Simulation summary

At the r2SCAN+rVV10 with HSE06 band edges level, a ZrGeTe₄ (010)/Sb₂TeSe₂ (0001) stack (remark: this method missed its lab check) shows a VBO (ZrGeTe₄ − Sb₂TeSe₂) of 0.27 eV and a CBO (ZrGeTe₄ − Sb₂TeSe₂) of 0.54 eV. At the r2SCAN+rVV10 with HSE06 band edges level, a Bi₂In₄S₉ (001)/Bi₂Te₃ (0001) stack shows a VBO (Bi₂In₄S₉ − Bi₂Te₃) of -0.83 eV and a CBO (Bi₂In₄S₉ − Bi₂Te₃) of 1.26 eV. According to r2SCAN+rVV10 with HSE06 band edges, a BiSe₂ (100)/CuInSe₂ (110) stack has a VBO (BiSe₂ − CuInSe₂) of -0.47 eV and a CBO (BiSe₂ − CuInSe₂) of -0.46 eV. At the r2SCAN+rVV10 with HSE06 band edges level, R-3m RbDyO2(10-14) on R-3m Bi2Te3(0001) (remark: 4f levels left out) shows a VBO (RbDyO₂ − Bi₂Te₃) of -0.02 eV and a CBO (RbDyO₂ − Bi₂Te₃) of 4.94 eV. At the hybrid DFT (HSE06) level, a ZnSnAs₂ (100)/InAs (100) stack, fit 3 (remark: not checked against measurements) shows a VBO (ZnSnAs₂ − InAs) of 0.10 eV. At the r2SCAN+rVV10 with HSE06 band edges level, Cmc21 Ag5SbS4(010) on R-3m Bi2Te3(0001) shows a VBO (Ag₅SbS₄ − Bi₂Te₃) of -0.73 eV and a CBO (Ag₅SbS₄ − Bi₂Te₃) of 0.67 eV. At the r2SCAN+rVV10 with HSE06 band edges level, Pnma Cd2GeAs4(001) on P41212 TeO2(100) shows a VBO (Cd₂GeAs₄ − TeO₂) of 2.23 eV and a CBO (Cd₂GeAs₄ − TeO₂) of -1.16 eV. According to r2SCAN+rVV10 with HSE06 band edges, a ZnSiAs₂ (110)/BPO₄ (100) stack has a VBO (ZnSiAs₂ − BPO₄) of 6.40 eV and a CBO (ZnSiAs₂ − BPO₄) of -1.54 eV. According to r2SCAN+rVV10 with HSE06 band edges, an AlGaAs₂ (001) [zincblende (100)]/ZnSb (100) stack (remark: this method missed its lab check) has a VBO (AlGaAs₂ − ZnSb) of -0.36 eV and a CBO (AlGaAs₂ − ZnSb) of 0.81 eV. At the hybrid DFT (HSE06) level, a ZnSnSb₂ (101)/AgGaTe₂ (101) stack, fit 2 (remark: this method missed its lab check) shows a VBO (ZnSnSb₂ − AgGaTe₂) of 0.43 eV and a CBO (ZnSnSb₂ − AgGaTe₂) of -0.27 eV. At the r2SCAN+rVV10 with HSE06 band edges level, a Bi₂Te₃ (0001)/cubic GaN (110) stack shows a VBO (Bi₂Te₃ − GaN) of 0.86 eV and a CBO (Bi₂Te₃ − GaN) of -2.06 eV. According to r2SCAN+rVV10 with HSE06 band edges, a cubic C (110)/Sc₂S₃ (001) stack has a VBO (C − Sc₂S₃) of -0.17 eV and a CBO (C − Sc₂S₃) of 3.20 eV.